{"compound": "triclinic VMo2S4", "space_group": "P-1, no. 2", "system": "Ti substitutional on vanadium (Ti_V), 1 out of 4", "method": "DFT-PBEsol", "spin polarization ratio near the Fermi energy [%]": -4.98, "net μ_spin per cell [μ_B]": 1.5, "max. atomic spin moment ms [μ_B]": 1.400}
{"compound": "monoclinic ordered In0.25Ga0.75P0.75As0.25", "space_group": "Cm, no. 8", "system": "Si substitutional on P (SiP) (site 2 of 4), 1 out of 12", "method": "DFT (LDA)", "remark": "doubtful: it includes the strain energy of another functional's geometry", "substitution energy E_sub [eV]": 1.60}
{"compound": "trigonal Ga2AlP2As", "space_group": "P3m1, no. 156", "system": "C substitutional on P (CP) (site 3 of 4), 1 out of 12", "method": "DFT-r2SCAN", "remark": "doubtful", "substitution energy E_sub [eV]": 3.06}
{"compound": "orthorhombic HgZn2SSe2(010) surface", "space_group": "Imm2, no. 44", "system": "film thickness 4.0 Å", "method": "DFT-r2SCAN", "surface energy σ [J/m²]": 0.28}
{"compound": "orthorhombic HfNb2B4", "space_group": "Immm, no. 71", "method": "r2SCAN+SOC", "average volume per atom [Å³ per atom]": 10.7}
{"compound": "tetragonal DyAgTe2(001) surface", "space_group": "P-421m, no. 113", "system": "film thickness 4.7 Å", "method": "LDA+U", "IP [eV]": 5.98}
{"compound": "monoclinic ordered Mg2Sn0.5Ge0.5O4", "space_group": "Cm, no. 8", "method": "DFT-PBEsol", "electron band mass [mₑ]": 0.31}
{"compound": "hexagonal Fe6Al2B", "space_group": "P-62m, no. 189", "system": "neutral antisite Al on the Fe sublattice (AlFe) (14-fold site), 27-atom supercell", "method": "DFT-r2SCAN", "density of states within about 0.4 eV of the Fermi energy [states/eV per atom]": 0.486, "spin polarization ratio near the Fermi energy [%]": -56.86, "net μ_spin per cell [μ_B]": 40.02, "max. atomic spin moment ms [μ_B]": 2.641}